{"compound": "Co2 Hf2 In1 Ir2 Zn1", "space_group": "P4̄m2", "method": "r2SCAN", "Co-projected spin moment magnitude from a calculation with spin-orbit coupling [Bohr magnetons]": 1.39}
{"compound": "Bi1 O6 Pu1 Rb2", "space_group": "Fm3̄m", "method": "r2SCAN", "Pu-projected spin moment magnitude from a calculation with spin-orbit coupling [Bohr magnetons]": 1.19}
{"compound": "Cl6 Fr1 Pu2", "space_group": "C2/m", "method": "r²SCAN+U", "Pu-projected spin moment magnitude from a calculation with spin-orbit coupling [Bohr magnetons]": 4.96, "net spin moment μS from a spin-orbit calculation [μB per formula unit]": 10.72}
{"compound": "Ca2 Cl2 Cu1 O10 Po4", "space_group": "P1̄", "method": "r²SCAN+U", "Cu-projected spin moment magnitude from a calculation with spin-orbit coupling [Bohr magnetons]": 0.68}
{"compound": "HfFe5", "space_group": "F-43m", "method": "r2SCAN", "Hf-projected spin moment magnitude from a calculation with spin-orbit coupling [Bohr magnetons]": 0.52, "net spin moment μS from a spin-orbit calculation [μB per formula unit]": 11.99}
{"compound": "Rb2YPuSe4", "space_group": "P2/m", "method": "r²SCAN+rVV10", "Pu-projected spin moment magnitude from a calculation with spin-orbit coupling [Bohr magnetons]": 4.64, "net spin moment μS from a spin-orbit calculation [μB per formula unit]": 4.85}
{"compound": "F8 Na2 Pa1 Sr1", "space_group": "I4̄m2", "method": "r2SCAN", "Pa-projected spin moment magnitude from a calculation with spin-orbit coupling [Bohr magnetons]": 0.71, "net spin moment μS from a spin-orbit calculation [μB per formula unit]": 0.86}
{"compound": "Cr1 Hf2 Ni1", "space_group": "P4/mmm", "method": "r2SCAN", "Hf-projected spin moment magnitude from a calculation with spin-orbit coupling [Bohr magnetons]": 0.19, "Cr-projected spin moment magnitude from a calculation with spin-orbit coupling [Bohr magnetons]": 2.04, "net spin moment μS from a spin-orbit calculation [μB per formula unit]": 1.48}
{"compound": "Rb2Pu2O7", "space_group": "P21/c", "method": "r²SCAN+U", "Pu-projected spin moment magnitude from a calculation with spin-orbit coupling [Bohr magnetons]": 1.60}
{"compound": "B2 Co1 Fe1 Hf1", "space_group": "I4̄m2", "method": "r2SCAN", "Fe-projected spin moment magnitude from a calculation with spin-orbit coupling [Bohr magnetons]": 2.23, "Co-projected spin moment magnitude from a calculation with spin-orbit coupling [Bohr magnetons]": 1.03, "net spin moment μS from a spin-orbit calculation [μB per formula unit]": 3.19}
{"compound": "Ag2MnSnTe4", "space_group": "Pmn21", "method": "r²SCAN+rVV10", "Mn-projected spin moment magnitude from a calculation with spin-orbit coupling [Bohr magnetons]": 4.33}
{"compound": "F8 Hg1 La1 Na2", "space_group": "P1̄", "method": "r2SCAN", "Hg-projected spin moment magnitude from a calculation with spin-orbit coupling [Bohr magnetons]": 0.32, "net spin moment μS from a spin-orbit calculation [μB per formula unit]": 0.97}
{"compound": "TaNi2Pt5", "space_group": "Pbam", "method": "r2SCAN", "Ni-projected spin moment magnitude from a calculation with spin-orbit coupling [Bohr magnetons]": 0.53}
{"compound": "USeF", "space_group": "P-6m2", "method": "r2SCAN", "U-projected spin moment magnitude from a calculation with spin-orbit coupling [Bohr magnetons]": 2.29, "net spin moment μS from a spin-orbit calculation [μB per formula unit]": 2.88}
{"compound": "I8 K1 Tc1 Tl2", "space_group": "P2/m", "method": "r²SCAN+rVV10", "Tc-projected spin moment magnitude from a calculation with spin-orbit coupling [Bohr magnetons]": 2.01}
{"compound": "CrTe2", "space_group": "P63/mmc", "method": "r²SCAN+rVV10", "Cr-projected spin moment magnitude from a calculation with spin-orbit coupling [Bohr magnetons]": 2.81}
{"compound": "Fe1 O6 Ra2 Sb1", "space_group": "Fm3̄m", "method": "r²SCAN+U", "Fe-projected spin moment magnitude from a calculation with spin-orbit coupling [Bohr magnetons]": 4.03}
{"compound": "Cu1 Hg1 O8 Pu2", "space_group": "Pm", "method": "r2SCAN", "Cu-projected spin moment magnitude from a calculation with spin-orbit coupling [Bohr magnetons]": 0.61, "Pu-projected spin moment magnitude from a calculation with spin-orbit coupling [Bohr magnetons]": 1.69}
{"compound": "Ag1 Cl6 Re1 Tl1", "space_group": "P3̄1c", "method": "r²SCAN+rVV10", "Re-projected spin moment magnitude from a calculation with spin-orbit coupling [Bohr magnetons]": 1.74}
{"compound": "Pa2 Rb3 Se6 Tl1", "space_group": "C2/m", "method": "r²SCAN+rVV10", "Pa-projected spin moment magnitude from a calculation with spin-orbit coupling [Bohr magnetons]": 0.86}
{"compound": "Mn1 O6 Te1 Tl2", "space_group": "P3̄1c", "method": "r²SCAN+U+rVV10", "Mn-projected spin moment magnitude from a calculation with spin-orbit coupling [Bohr magnetons]": 2.62}
{"compound": "Ni4 Pt1 V5", "space_group": "P4/mmm", "method": "r2SCAN", "V-projected spin moment magnitude from a calculation with spin-orbit coupling [Bohr magnetons]": 0.71}
{"compound": "Fe6CoPt", "space_group": "P4/mmm", "method": "r2SCAN", "Co-projected spin moment magnitude from a calculation with spin-orbit coupling [Bohr magnetons]": 1.98, "Pt-projected spin moment magnitude from a calculation with spin-orbit coupling [Bohr magnetons]": 0.58, "net spin moment μS from a spin-orbit calculation [μB per formula unit]": 19.18}
{"compound": "Ac2 K3 Pu1 S6", "space_group": "C2/m", "method": "r²SCAN+rVV10", "Pu-projected spin moment magnitude from a calculation with spin-orbit coupling [Bohr magnetons]": 4.59, "net spin moment μS from a spin-orbit calculation [μB per formula unit]": 4.86}
{"compound": "CrRh2Au", "space_group": "P4/mmm", "method": "r2SCAN", "Cr-projected spin moment magnitude from a calculation with spin-orbit coupling [Bohr magnetons]": 2.57}
{"compound": "Ac2 Pu1 Rb3 S6", "space_group": "C2/m", "method": "r²SCAN+rVV10", "Pu-projected spin moment magnitude from a calculation with spin-orbit coupling [Bohr magnetons]": 4.60}
{"compound": "La2 Np1 Rb2 S6", "space_group": "C2/m", "method": "r²SCAN+rVV10", "Np-projected spin moment magnitude from a calculation with spin-orbit coupling [Bohr magnetons]": 2.78, "net spin moment μS from a spin-orbit calculation [μB per formula unit]": 2.87}
{"compound": "Cm2PoS2", "space_group": "P-3m1", "method": "r²SCAN+rVV10", "size of the spin moment μS per curium atom with spin-orbit interaction included [Bohr magnetons]": 6.51}
{"compound": "Co2 Cu1 Pt3", "space_group": "P4/mmm", "method": "r2SCAN", "Co-projected spin moment magnitude from a calculation with spin-orbit coupling [Bohr magnetons]": 2.21, "net spin moment μS from a spin-orbit calculation [μB per formula unit]": 5.12}
{"compound": "SrCoOsO6", "space_group": "P312", "method": "r²SCAN+U", "Os-projected spin moment magnitude from a calculation with spin-orbit coupling [Bohr magnetons]": 0.38}
{"compound": "Ca1 O6 Os1 Sc1", "space_group": "P3̄1c", "method": "r2SCAN", "Os-projected spin moment magnitude from a calculation with spin-orbit coupling [Bohr magnetons]": 0.43, "net spin moment μS from a spin-orbit calculation [μB per formula unit]": 0.92}
{"compound": "C1 Sn1 Ti2 Zr1", "space_group": "P4/mmm", "method": "r2SCAN", "Ti-projected spin moment magnitude from a calculation with spin-orbit coupling [Bohr magnetons]": 0.38}